Computed values

## Sc3Se [Cmcm], (001) surface, 16.9 Å film
DFT (LDA) results
remark: doubtful: it includes the strain energy of another functional's geometry
surface energy: 1.64 J/m²

## silver chromium titanium sulfide AgCrTiS<sub>4</sub> [P2/m], neutral Cr self-interstitial, supercell of 28 atoms
WC results
remark: doubtful: the moment doesn't fit the electron count, so bands are partly filled on this k-mesh
net spin moment of the cell: 16.2 μB
largest spin moment on one atom: 3.931 μB

## Nb1 S3 Se1 W1 [P3m1], substitutional P impurity at the Se site (site 1 of 2), P doping level: 25%
BEEF-vdW results
density of states within about 0.4 eV of the Fermi level: 0.496 states/eV per atom

## SrMn2F6 [P-31m], (10-11) surface, 7.0 Å film
r2SCAN+rVV10 results
electron affinity: 2.24 eV

## La3Ni8Au [Cm], neutral La vacancy (next to 3 Au, 1 La and 12 Ni), 36-atom cell, from the pure elements
PET-OMat-S (machine-learned potential) results
remark: doubtful: a label or description may not fit the structure that was computed
defect formation energy: 1.36 eV

## MgCdTe2 [Cm], Sb substituting for Cd (site 1 of 2), 1 in 12
DFT-HSE06 results
calculated widest gap near the Fermi level: 1.254 eV
calculated gap between filled and empty levels: 1.254 eV
net spin moment of the cell: 1 μB
largest spin moment on one atom: 0.430 μB

## barium gallium germanide BaGa<sub>2</sub>Ge<sub>2</sub> [Cmcm], neutral vacancy on the Ba sublattice, supercell of 30 atoms
HSE12s results
density of states within about 0.4 eV of the Fermi level: 0.191 states/eV per atom

## indium gallium aluminum phosphide In<sub>3</sub>GaAl<sub>2</sub>P<sub>6</sub> [Cm], neutral vacancy on the P sublattice (site 2 of 6), supercell of 36 atoms
DFT-HSE06 results
calculated widest gap near the Fermi level: 1.180 eV
calculated gap between filled and empty levels: 0.000 eV

## rhodium bismuth sulfide Rh<sub>3</sub>Bi<sub>2</sub>S<sub>2</sub> [I2<sub>1</sub>3], neutral Bi self-interstitial, 28-atom supercell, referenced to the pure elements
DFT-HSE06 results
remark: doubtful: it includes the strain energy of another functional's geometry
defect formation energy: 2.52 eV

## Ge1 Ni1 O4 Zn1 [Cmcm], substitutional F impurity at the O site (3-fold site), F doping level: 12.5%
DFT-r2SCAN results
remark: not the ground state
net spin moment of the cell: 3.014 μB
largest spin moment on one atom: 1.688 μB

## barium bismuth sulfide Ba<sub>2</sub>Bi<sub>2</sub>S<sub>5</sub> [C2/m], (100) surface, 11.8 Å slab
DFT-r2SCAN results
surface energy: 0.27 J/m²

## niobium vanadium oxide NbV<sub>3</sub>O<sub>10</sub> [Pm]
DFT-PBEsol results
remark: doubtful: it relaxed to a cell whose proportions differ from the given one's by over 8%
shear modulus (Hill average): 42.96 GPa
Young's modulus (Hill average): 112.7 GPa
Poisson's ratio (Hill average): 0.312